Computed values

crystal, symmetry, system, method, remark, density of states within about 0.2 eV of the Fermi energy [states/eV per atom]
Zr2MoGe2, P4/mbm, +3% biaxial strain in the (100) plane, vdW-DF3-opt1, "doubtful: the k-mesh, or the interpolation on it, may be too coarse", 0.350